Y-doped, O-deficient tetragonal Hf0.75Zr0.25O2 (P42/nmc) with Y on 12.5% of cation sites and compensating vacancies on 3.12% of O sites, stress-free, one quasi-random Hf21Zr7Y4O62 cell by r2SCAN+rVV10 → Born effective charge Z* of Y (average) 3.97 e, Born effective charge Z* of Hf (average) 5.23 e, Born effective charge Z* of Zr (average) 5.33 e, Born effective charge Z* of O (average) -2.63 e
polar orthorhombic (Pca21) HfO2 with Y on 9.38% of the cation sites and V on 9.38% of the cation sites, stress-free, one quasi-random Hf26Y3V3O64 cell by r2SCAN+rVV10 (remark: the cell is held, and may deform if free) → Born effective charge Z* of Y (average) 4.04 e, Born effective charge Z* of Hf (average) 5.27 e, Born effective charge Z* of V (average) 5.56 e, Born effective charge Z* of O (average) -2.59 e